First-principles data

crystal  case  method  remark  log10 of the rate constant from the adsorbed state in s⁻¹ at 250 °C
model SiOCH: methylated a-SiO2, 2.8 Si-CH3 nm⁻², 1.4 OH nm⁻²  reaction triazole → C2H2N3* + H* (by N-H scission, opening one of the surface's Si-O bonds; triazole = 1,2,4-triazole), 10 Pa gas pressure, 1.45 nm² cell  transition-state theory on HSE06-D3(BJ)//r2SCAN+rVV10  r2SCAN+rVV10 missed its lab check on sticking probabilities; one patch of a glass that a learned potential made; the slab may have a lower form; with estimated vibrations  -9.2